{"compound": "CeYO2Te", "space_group": "I4mm, #107", "method": "r²SCAN", "in-plane (ab) hole effective mass [m₀]": 17, "hole effective mass along c [m₀]": 20}
{"compound": "cesium magnesium vanadium iodide CsMgVI6", "space_group": "C2, #5", "method": "r2SCAN+U+rVV10", "hole mass along the a-axis [m₀]": 0.86, "b-axis hole effective mass [m₀]": 3.5, "hole effective mass along c [m₀]": 41}
{"compound": "Be2CoBr6", "space_group": "C2/c", "method": "r2SCAN+U+rVV10", "mh* (⊥ bc plane) [m₀]": 2.3, "b-axis hole effective mass [m₀]": 3.8, "hole effective mass along c [m₀]": 14}
{"compound": "CaGe(SO4)3", "space_group": "R3c, #161", "method": "r²SCAN", "in-plane (ab) hole effective mass [m₀]": 19, "hole effective mass along c [m₀]": 5.3}
{"compound": "cesium lanthanum bismuth sulfide Cs3LaBi2S6", "space_group": "C2/m, #12", "method": "r2SCAN+rVV10", "valence-band hole effective mass at an angle of 8° to a [m₀]": 1.1, "b-axis hole effective mass [m₀]": 1.3, "hole effective mass mh* at 8° from the (001) normal [m₀]": 7.6}
{"compound": "RaFe2(PO4)2", "space_group": "P-1, #2", "method": "r2SCAN+U", "b-axis hole effective mass [m₀]": 2.1}
{"compound": "CaMn(HAsO4)2·2H2O", "space_group": "P-1, #2", "method": "r2SCAN+U+rVV10", "effective hole mass 2° away from the [110] direction [m₀]": 46}
{"compound": "ZnGa3ON3", "space_group": "P1, #1", "method": "r²SCAN", "hole effective mass at 26° from the b axis [m₀]": 0.86, "hole effective mass mh* at 26° from the (100) normal [m₀]": 1.4, "hole effective mass along c [m₀]": 27}